Simulation summary

Q: What does DFT-r2SCAN give for orthorhombic Ca3Ni4Ge4 in #71?
A: The width of the hyperbolic region is 0.00 eV and the interband ε_2 averaged over 800–2500 nm is 32.

Task: estimate the r2SCAN+rVV10 result for monoclinic NaGa2PaI8 in #10.
Answer: calculated spin-orbit-corrected direct band-gap energy 0.40 eV